Calculated properties

BaSrGa6AlIn [Imm2], +2% biaxial strain in the (010) plane, other dimensions held by PET-MAD-S 1.6 (machine-learned potential) → strain-induced change in total energy 6.641 meV/atom, average in-plane normal stress (+ tensile, − compressive) 2.202 GPa
scheelite-type barium tungstate, (100) biaxial strain, ε = +2% by r²SCAN → calculated minimum direct energy gap 5.144 eV
GeSr2Te4 [No. 11] by GGA-PBEsol → formation energy from the elements -0.92 eV/atom
CrPdS4 [No. 10] by rev-vdW-DF2 → calculated E_gap 0.00 eV